First-principles data

We ran DFT-LDA on Ti₂LaSbO₆ (space group Cm) and found that its density of states within about 0.2 eV of the Fermi energy is 0.132 states/eV per atom.
When CrNbHfN₃ (space group P3m1) (-1% uniaxial strain along [0001]) is calculated with DFT (PBEsol), the density of states within about 0.2 eV of the Fermi energy is 0.362 states/eV per atom, the DOS spin polarization near EF is -6.71 %, the largest atomic spin magnetic moment is 1.855 μB, the strain energy is 1.053 meV atom⁻¹ and the uniaxial stress σ (positive in tension) is -2.942 GPa.
When Ti₃P₂S₃ (space group P6̄2m) is calculated with PW91, the density of states within about 0.2 eV of the Fermi energy is 0.286 states/eV per atom.
We ran DFT-LDA on ordered Sr₀.₅Ca₀.₅RuO₃ (space group I4̄2m) (+2% uniaxial strain along [100]) and found that its density of states within about 0.2 eV of the Fermi energy is 0.802 states/eV per atom, its strain energy is 1.598 meV atom⁻¹ and its uniaxial stress σ (positive in tension) is 2.695 GPa.
We ran DFT (PBEsol) on PdNiGe2 (space group P21/m) and found that its density of states within about 0.2 eV of the Fermi energy is 0.350 states/eV per atom.
We ran DFT-LDA on Zr₂CN (space group P4/mmm) (+3% uniaxial strain along [001], other dimensions held) and found that its density of states within about 0.2 eV of the Fermi energy is 0.256 states/eV per atom, its ⟨vF⟩ is 7.909 10⁵ m/s, its strain energy is 17.25 meV atom⁻¹ and its uniaxial stress σ (positive in tension) is 14.52 GPa.
When Zr₂Sr₂P₃Cl₃ (space group Amm2) is calculated with DFT (PBEsol) (remark: doubtful), the density of states within about 0.2 eV of the Fermi energy is 0.109 states/eV per atom.
When SnCr₂PbO₆ (space group P4mm) is calculated with rev-vdW-DF2, the density of states within about 0.2 eV of the Fermi energy is 0.397 states/eV per atom, the DOS spin polarization near EF is 100 % and the largest atomic spin magnetic moment is 2.060 μB.
We ran RPBE on Ag₂NiPd (space group Pmmm) (+1.6% biaxial strain in the (010) plane) and found that its density of states within about 0.2 eV of the Fermi energy is 1.010 states/eV per atom, its DOS spin polarization near EF is -61.05 %, its largest atomic spin magnetic moment is 0.455 μB, its strain energy is 1.957 meV atom⁻¹ and its direction-averaged in-plane stress σip (positive for tension) is 1.116 GPa.
When PdNiSi₂ (space group P2₁) (+4.5% biaxial strain in the (100) plane) is calculated with AM05, the density of states within about 0.2 eV of the Fermi energy is 0.241 states/eV per atom.
We ran DFT (PBE) on Ga₃NPAs (space group P3m1) and found that its density of states within about 0.2 eV of the Fermi energy is 0.084 states/eV per atom.
When AlAuCu₂ (space group Fm3̄m) is calculated with DFT (PBEsol), the density of states within about 0.2 eV of the Fermi energy is 0.260 states/eV per atom and the ⟨vF⟩ is 12.40 10⁵ m/s.
We ran DFT (PBEsol) on Cr₂Y₂O₃S₃ (space group P4̄m2) and found that its density of states within about 0.2 eV of the Fermi energy is 0.357 states/eV per atom, its DOS spin polarization near EF is 92.26 % and its largest atomic spin magnetic moment is 2.619 μB.
When Ta (space group Im3̄m) (+4.5% biaxial strain in the (110) plane) is calculated with optB88-vdW, the density of states within about 0.2 eV of the Fermi energy is 1.480 states/eV per atom, the ⟨vF⟩ is 5.383 10⁵ m/s, the strain energy is 50.05 meV atom⁻¹ and the direction-averaged in-plane stress σip (positive for tension) is 8.385 GPa.
We ran r2SCAN meta-GGA on famatinite Cu₃SbS₄ and found that its density of states within about 0.2 eV of the Fermi energy is 0.142 states/eV per atom.
When NbW₂MoC₄ (space group Pmm2) (at 5 GPa) is calculated with r2SCAN meta-GGA, the density of states within about 0.2 eV of the Fermi energy is 0.340 states/eV per atom.
We ran rVV10 on NbCrS₄ (space group P6̄m2) (+2.4% biaxial strain in the (0001) plane) (remark: doubtful) and found that its density of states within about 0.2 eV of the Fermi energy is 0.632 states/eV per atom, its strain energy is 14.25 meV atom⁻¹ and its direction-averaged in-plane stress σip (positive for tension) is 4.870 GPa.
We ran LDA (VWN) on CdSnSeTe (space group Pmm2) and found that its density of states within about 0.2 eV of the Fermi energy is 0.144 states/eV per atom.
When Li2BiNbS6 (space group R-3) (on the lattice of Li2TaNbS6) is calculated with DFT (PBEsol), the density of states within about 0.2 eV of the Fermi energy is 0.551 states/eV per atom.
We ran DFT-LDA on a 2D slab of Ge₃S₂Te₃Se (on the lattice of Sn3S2Te3Se) (remark: doubtful) and found that its density of states within about 0.2 eV of the Fermi energy is 0.280 states/eV per atom.
We ran vdW-DF-cx on MoTa (space group Pm3̄m) (+1.5% biaxial strain in the (111) plane, other dimensions held) and found that its density of states within about 0.2 eV of the Fermi energy is 0.619 states/eV per atom, its ⟨vF⟩ is 7.656 10⁵ m/s, its strain energy is 13.18 meV atom⁻¹ and its direction-averaged in-plane stress σip (positive for tension) is 7.829 GPa.
We ran DFT (PBE) on In₂Ag₂NF (space group P4mm) (at 10 GPa) and found that its density of states within about 0.2 eV of the Fermi energy is 0.127 states/eV per atom.
When Sn₂Mn₃V₃ (space group Pm) (+1% uniaxial strain along [010]) is calculated with DFT (PBE) (remark: doubtful), the density of states within about 0.2 eV of the Fermi energy is 0.699 states/eV per atom, the DOS spin polarization near EF is 10.51 % and the largest atomic spin magnetic moment is 2.342 μB.
When PtSnSe₄ (space group P3̄m1) (+1% uniaxial strain along [11-20]) is calculated with PBE+D3(BJ), the density of states within about 0.2 eV of the Fermi energy is 0.176 states/eV per atom, the strain energy is 0.677 meV atom⁻¹ and the uniaxial stress σ (positive in tension) is 0.916 GPa.